First-principles data

formula  space group  theory  remark  result
C13H9N2O3ReS  P-1  r2SCAN+rVV10  -  minimum H–C interatomic distance 1.08 angstrom; minimum C–O interatomic distance 1.16 angstrom; minimum N–C interatomic distance 1.34 angstrom; minimum H–S interatomic distance 1.35 angstrom; minimum Re–C interatomic distance 1.91 angstrom
KCeP4O12  #4  r2SCAN+U  -  mean Bader basin volume V_Bader of K 20.1 Å³; mean Bader basin volume V_Bader of Ce 17.3 Å³; mean Bader basin volume V_Bader of P 2.9 Å³; mean Bader basin volume V_Bader of O 16.7 Å³
MgNi3Si2  P6/mmm  r2SCAN meta-GGA  -  number of 3d electrons per nickel atom in filled states 8.9; EF-referenced center of mass of the occupied Ni 3d partial DOS -2.45 eV; number of 3p electrons per silicon atom in filled states 3.2; EF-referenced center of mass of the occupied Si 3p partial DOS -4.65 eV
Ni9CuSb2  #123  r2SCAN meta-GGA  -  calculated fundamental gap including spin–orbit effects 0.00 eV
PtCu6Au  #123  r2SCAN meta-GGA  -  number of 5d electrons per platinum atom in filled states 9.3; EF-referenced center of mass of the occupied Pt 5d partial DOS -3.27 eV; number of 3d electrons per copper atom in filled states 9.8; EF-referenced center of mass of the occupied Cu 3d partial DOS -2.60 eV; number of 5d electrons per gold atom in filled states 9.7; EF-referenced center of mass of the occupied Au 5d partial DOS -5.17 eV
BaAu4Al4  #87  r2SCAN meta-GGA  -  B0 90 GPa
Ti2PdCu  P4/mmm  r2SCAN meta-GGA  -  minimum Ti–Cu interatomic distance 2.75 angstrom; minimum Ti–Pd interatomic distance 2.75 angstrom
AgC4PN4F2  #57  r2SCAN meta-GGA  -  C11 9.3 GPa; C12 7.4 GPa; C13 12.0 GPa; C22 22.9 GPa; C23 14.3 GPa; C33 23.4 GPa
ScMnPdPt  #216  r2SCAN meta-GGA  -  reflectance dip wavelength 400 nm; reflectance at the dip 33 %
Ti2AuAl3  P63/mmc  r2SCAN meta-GGA  -  magnetization 0.19 T; spin polarization at EF -43 %
Ba3Bi2TeO9  P-3c1  r2SCAN meta-GGA  -  mean Bader basin volume V_Bader of Ba 24.0 Å³; mean Bader basin volume V_Bader of Bi 17.2 Å³; mean Bader basin volume V_Bader of Te 8.6 Å³; mean Bader basin volume V_Bader of O 14.7 Å³
Tb3FeAlS7  #173  r2SCAN meta-GGA  4f levels left out  hull distance 13 meV per atom; density ρ 5.27 g/cm³; net magnetic moment excluding 4f moments 0.00 μB per formula unit
MgPd3Cu2  #164  r2SCAN meta-GGA  -  ΔHf -0.38 eV atom⁻¹
TaVO5  P4/n  r2SCAN meta-GGA  -  r2SCAN band gap before spin-orbit correction 2.30 eV
LaPd4Zn8  #139  r2SCAN meta-GGA  -  electric field gradient Vzz at La 9.08 ×10²¹ V/m²; η of the EFG at La 0.00; absolute value of the nuclear quadrupole coupling constant of lanthanum 45.2 MHz; highest nuclear quadrupole resonance frequency of lanthanum 9.69 MHz; electric field gradient Vzz at Pd -7.26 ×10²¹ V/m²; η of the EFG at Pd 0.13
K3MnCl6  #14  HSE06 hybrid DFT  -  calculated electronic band gap 1.81 eV
ordered La3Mg0.5Zn0.5  #139  r2SCAN meta-GGA  -  resistivity–mean free path product along the worst axis 80.1 ×10⁻¹⁶ Ω m²
Ba2RhAuAs2  P-6m2  HSE06 hybrid DFT  -  highest Rh on-site moment magnitude within atom-centered spheres 0.34 μB; highest As on-site moment magnitude within atom-centered spheres 0.10 μB
SrMn2CrF8  #65  r2SCAN+U  -  pressure coefficient of the band gap dE_g/dP -58.0 meV/GPa; calculated bandgap volume deformation potential αV 4.16 eV; calculated dE_g^dir/d ln V 3.70 eV; log-log slope of magnetic moment versus volume 0.07; inverse volume compressibility 71.7 GPa
CaMg3Zn3  #176  r2SCAN meta-GGA  -  ωp 4.32 eV; √⟨v_F²⟩ 5.96 ×10⁵ m/s; resistivity–mean free path product (ρλ) 17.1 ×10⁻¹⁶ Ω m²; smallest principal plasma frequency 4.13 eV; maximum plasma frequency 4.41 eV; resistivity × MFP along the best axis 17.1 ×10⁻¹⁶ Ω m²
NaGaTe2  #140  r2SCAN + spin-orbit coupling  -  energy separation of the spin-split valence bands 0.00 meV; valence-band spin-splitting strength αv 0.00 eV Å; spin splitting of the conduction band 0.00 meV; linear spin-splitting coefficient of the conduction band 0.00 eV Å
CoRhGa2  P4/mmm  r2SCAN meta-GGA  -  ΔHf -0.44 eV atom⁻¹
filled skutterudite YFe4P12  -  r2SCAN meta-GGA  -  average net Bader charge per Y atom 1.85 e; average net Bader charge per Fe atom 0.26 e; average net Bader charge per P atom -0.24 e
BaScF5  #71  r2SCAN shifted to the HSE06 gap  -  long-wavelength refractive index 1.42; optical permittivity ε_opt 2.02; optical constant n at 589 nm 1.43; long-wavelength Δn 0.024; birefringence (λ = 589 nm) 0.025; Abbe coefficient 84
HoPdGe  Imm2  r2SCAN meta-GGA  -  number of 5d electrons per holmium atom in filled states 2.1; EF-referenced center of mass of the occupied Ho 5d partial DOS -2.75 eV; number of 4d electrons per palladium atom in filled states 9.2; EF-referenced center of mass of the occupied Pd 4d partial DOS -3.59 eV; number of 4s electrons per germanium atom in filled states 1.3; EF-referenced center of mass of the occupied Ge 4s partial DOS -8.96 eV
Cr3P  #223  r2SCAN meta-GGA  -  ωp 5.48 eV; √⟨v_F²⟩ 4.40 ×10⁵ m/s; resistivity–mean free path product (ρλ) 7.27 ×10⁻¹⁶ Ω m²
C18H18O5  #5  r2SCAN+rVV10  -  ΔHf -0.23 eV atom⁻¹
Sb3Te  #25  r2SCAN+rVV10  -  spectral reflectance R(λ) at 450 nm 85 %; spectral reflectance R(λ) at 550 nm 84 %; spectral reflectance R(λ) at 633 nm 84 %; spectral reflectance R(λ) at 650 nm 85 %
Pd3PtAl3Si  #146  r2SCAN meta-GGA  -  DOS at the Fermi level 0.22 per eV per atom
Tl2MnSb2S6  #12  r2SCAN+rVV10  -  number of 6s electrons per thallium atom in filled states 1.8; EF-referenced center of mass of the occupied Tl 6s partial DOS -4.88 eV; number of 6p electrons per thallium atom in filled states 1.0; number of 3d electrons per manganese atom in filled states 5.3; EF-referenced center of mass of the occupied Mn 3d partial DOS -3.21 eV; number of 5s electrons per antimony atom in filled states 1.8
Cs3ReCl8  #186  r2SCAN+rVV10  -  average net Bader charge per Cs atom 0.87 e; average net Bader charge per Re atom 1.97 e; average net Bader charge per Cl atom -0.57 e
Rb3CrNp3Se8  #166  r2SCAN+rVV10  -  volume per atom 31.7 Å³/atom